Calculated properties

With r2SCAN+rVV10, we obtain for the etch step (*Si)SiCl3 + HCl(g) → *SiH + SiCl4(g) (HCl breaking the last Si-Si back bond; once the site has reacted with 2 Cl2) on Cl-terminated Si(100)-(2×1), one Cl per dimer atom (1.18 nm² cell) (remark: includes the strain of a crowded layer) a ZPE contribution to the adsorption energy of the unreacted adsorbed state of 0.03 eV and a zero-point energy correction to the reaction energy, from separated reactants to separated products of 0.06 eV.

Calculations on the reaction O-HfCl3* + N2H4 → O-HfCl2(NHNH2)* + HCl (co-reactant's ligand exchange; following O-H* + HfCl4 → O-HfCl3* + HCl; the grafted Hf is bonded to one O and one OH of the surface) on α-cristobalite SiO2(101) with 4.9 single silanols per nm² (1.63 nm² cell) with r2SCAN+rVV10 yield a change in the pre-reaction adsorption energy on including ZPE of 0.10 eV and a zero-point energy correction to the reaction energy from the separated reactants to the separated products of -0.12 eV.